Calculated properties

3C-SiC in F-43m, (110) surface, 15.4 Å film, hydrogen-capped by r2SCAN+D4 -> ionisation energy 5.3 eV
wurtzite GaN in P63mc, neutral H interstitial, under +2% of biaxial strain in the (0001) plane, 36-atom cell by DFT-PBEsol -> largest displacement of a host atom 0.684 Å
Mg4Cu3AuSn4 in P-43m by DFT-PBE -> calculated E_g 0.0 eV
tetragonal intermetallic Fe₂Co₃Ni₃ in #115 by DFT-PBE -> formation energy -0.1 eV/atom
monoclinic W₂Mo₂SeSTe₆ in #8 by optB88-vdW (remark: doubtful: the gap is so narrow that the bands may be inverted) -> orientationally averaged effective hole mass (harmonic average) 0.620 m_e
triclinic H₂Zn₄AsPO₁₀ in #1 by DFT-PBE (remark: doubtful) -> orientationally averaged effective hole mass (harmonic average) 3.169 m_e
BaCaGa4P4 in P-3m1, (11-20) surface, 3.9 Å film by revPBE (remark: doubtful: it includes the strain energy of another functional's geometry) -> surface energy 0.5 J/m²
AlB3N2P2 in Cm, (010) surface, 4.6 Å film by HSE06@PBE -> CBM depth below vacuum 4.5 eV
rhombohedral Zn₃CdTe₃Se in #160 by optB88-vdW (remark: doubtful: it includes the strain energy of another functional's geometry) -> formation energy -0.6 eV/atom
orthorhombic antimony selenide, free-standing 2D crystal, thickness of 2 layers by rev-vdW-DF2 -> calculated E_g 0.7 eV; vs measured: bulk Sb2Se3 (orthorhombic, Pnma): band gap = 1.2 eV (0 K, approximate)
GeSe2 in P-3m1, neutral O interstitial, 27-atom cell, Se-rich by r2SCAN+rVV10 (remark: doubtful: it includes the strain energy of another functional's geometry) -> E_f -0.9 eV
Sr2TiRuO6 in P4/mmm by DFT-PBE -> cell volume per atom 12 A^3/atom